First-principles data

DFT (LDA) predicts that VWCr2N2 (P4mm) (remark: doubtful) has an electronic DOS in a window of about ±0.2 eV centered on the Fermi energy of 0.477 states/eV per atom.
AM05 predicts that BaCuHfO4 (I4mm, #107) has an electronic DOS in a window of about ±0.2 eV centered on the Fermi energy of 0.117 states/eV per atom.
r2SCAN+SOC predicts that AuTh (Cmcm, #63) (+1.5% (001) biaxial strain, out-of-plane dimension fixed) has an electronic DOS in a window of about ±0.2 eV centered on the Fermi energy of 1.046 states/eV per atom and an average Fermi velocity of 3.131 10⁵ m/s.
DFT-r2SCAN predicts that face-centered cubic Ta has an electronic DOS in a window of about ±0.2 eV centered on the Fermi energy of 1.150 states/eV per atom and an average Fermi velocity of 5.753 10⁵ m/s.
PW91 gives SrAl2Si2 (P-3m1) an electronic DOS in a window of about ±0.2 eV centered on the Fermi energy of 0.128 states/eV per atom.
DFT-PBE predicts that RuCo2 (P-3m1) (remark: not the ground state) has an electronic DOS in a window of about ±0.2 eV centered on the Fermi energy of 1.405 states/eV per atom, an average Fermi velocity of 3.328 10⁵ m/s, a spin polarization near E_F of -23.39 % and a largest local magnetic moment (spin contribution) of 1.429 μ_B.
PBEsol+SOC predicts that TaNbRu2 (P4/mmm) (+1.5% biaxial strain in the (001) plane) has an electronic DOS in a window of about ±0.2 eV centered on the Fermi energy of 0.919 states/eV per atom.
DFT-PBE predicts that NiPdSi2 (P21, #4) ((010)-plane biaxial strain: -1%) has an electronic DOS in a window of about ±0.2 eV centered on the Fermi energy of 0.303 states/eV per atom, a strain energy of 0.656 meV per atom and a half-trace of the in-plane stress tensor (compression negative) of -0.971 GPa.
DFT (LDA) gives NbPtTe4 (P2/m) an electronic DOS in a window of about ±0.2 eV centered on the Fermi energy of 0.651 states/eV per atom.
LDA (VWN) predicts that Co2NiAl3 (P-3m1) has an electronic DOS in a window of about ±0.2 eV centered on the Fermi energy of 0.693 states/eV per atom, a spin polarization near E_F of -1.56 % and a largest local magnetic moment (spin contribution) of 0.302 μ_B.
LAK gives AlAsFeMn (P21, #4) (+1% uniaxial strain parallel to [100]) an electronic DOS in a window of about ±0.2 eV centered on the Fermi energy of 0.447 states/eV per atom, a spin polarization near E_F of -6.51 % and a largest local magnetic moment (spin contribution) of 2.860 μ_B.
PBE+D3(BJ) predicts that MoS4V (P-6m2, #187) has an electronic DOS in a window of about ±0.2 eV centered on the Fermi energy of 0.299 states/eV per atom, a spin polarization near E_F of -37.92 % and a largest local magnetic moment (spin contribution) of 0.682 μ_B.
DFT-PBEsol predicts that AlCrF5 (Immm, #71) has an electronic DOS in a window of about ±0.2 eV centered on the Fermi energy of 0.180 states/eV per atom, a spin polarization near E_F of 100 % and a largest local magnetic moment (spin contribution) of 3.496 μ_B.
DFT-r2SCAN predicts that ReSSe (P-3m1, #164) has an electronic DOS in a window of about ±0.2 eV centered on the Fermi energy of 0.644 states/eV per atom.
DFT-PBEsol predicts that MoNiRuSi6 (I4mm, #107) (under an applied pressure of 4.5 GPa) has an electronic DOS in a window of about ±0.2 eV centered on the Fermi energy of 0.340 states/eV per atom.
GFN1-xTB (tight binding) gives C3Ge2Si4Zr (R3m, #160) (under an applied pressure of 6 GPa) (remark: doubtful: this method may have relaxed the cell to another structure than the given one) an electronic DOS in a window of about ±0.2 eV centered on the Fermi energy of 0.447 states/eV per atom.